First-principles data

According to r²SCAN+rVV10, the Ni-Pd-Au-Bi compound NiPdAu₂Bi₆ (P2₁/c, #14) has a states at Fermi level with spin-orbit coupling of 0.49 per eV per atom.
According to DFT (r2SCAN), the Au-Zn compound AuZn₃ (P6₃/mmc, #194) has a states at Fermi level with spin-orbit coupling of 0.20 per eV per atom.
According to DFT (r2SCAN), Hf2PdSb3 (P-4m2) has a states at Fermi level with spin-orbit coupling of 0.42 per eV per atom.
At the DFT (r2SCAN) level, the V-Mo-Au compound V₃Mo₂Au (P4/mmm, #123) shows a states at Fermi level with spin-orbit coupling of 0.65 per eV per atom.
At the DFT (r2SCAN) level, the zirconium tin nitride Zr₃SnN (Cmcm, #63) shows a states at Fermi level with spin-orbit coupling of 0.39 per eV per atom.
At the DFT (r2SCAN) level, the W-Rh-Ir compound WRhIr₂ (Ama2, #40) shows a states at Fermi level with spin-orbit coupling of 0.58 per eV per atom and a cohesive energy with spin-orbit coupling of 6.75 eV/atom.
At the r²SCAN+rVV10 level, the calcium europium gold antimonide CaEuAu₂Sb₂ (P3m1, #156) shows a states at Fermi level with spin-orbit coupling of 0.08 per eV per atom.
According to DFT (r2SCAN), the lithium protactinium selenide LiPaSe₂ (R3̄m, #166) has a states at Fermi level with spin-orbit coupling of 0.68 per eV per atom.